{"compound": "a-InGaO (In:Ga = 1:2)", "system": "Ga atom (bonded to 4 O; 3.54 Å from the defect) at interstitial H (charge -1; as a hydroxyl; nearest metals Ga at 2.5 Å, Ga at 2.6 Å, In at 2.9 Å, In at 3.1 Å and Ga at 3.3 Å)", "method": "DFT (r2SCAN)", "remark": "not checked against measurements; a learned potential made the glass; it may ionize in a larger cell; metals trap two of the electrons, and in HSE06 such forms are almost never as stable as charge +1; without the cell's charged background, about 0.2 eV higher per unit of positive charge; with the core hole its sign may differ", "Ga 1s BE shift (initial state only) vs. mean Ga BE of the defect-free film [eV]": -0.11, "initial-state chemical shift of the Ga 1s XPS binding energy from the same atom's defect-free value [eV]": 0.10}
{"compound": "a-Ga₂O₃", "system": "Ga atom (bonded to 5 O; 3.93 Å from the defect) at interstitial H (charge -1; as H on metal; nearest metals Ga at 1.6 Å, Ga at 2.8 Å, Ga at 2.9 Å, Ga at 3.0 Å and Ga at 3.2 Å)", "method": "DFT (r2SCAN)", "remark": "not checked against measurements; a learned potential made the glass; usually not the lowest form at this charge; without the cell's charged background, about 0.2 eV higher per unit of positive charge; with the core hole its sign may differ", "Ga 1s BE shift (initial state only) vs. mean Ga BE of the defect-free film [eV]": 0.03, "initial-state chemical shift of the Ga 1s XPS binding energy from the same atom's defect-free value [eV]": -0.16}